When S_i^{×} in trigonal CoS2O6F2 in P-3, no. 147 (33-atom simulation cell) is calculated with rVV10, the net spin moment of the cell is 9 μB and the largest spin moment on one atom is 2.589 μB.
We ran r2SCAN+D3(BJ)-ATM on Sn substituting for Ga in TiIrZnGa in F-43m (1 in 8) (remark: doubtful: the moment doesn't fit the electron count, so bands are partly filled on this k-mesh) and found that its net spin moment of the cell is 0.778 μB and its largest spin moment on one atom is 0.066 μB.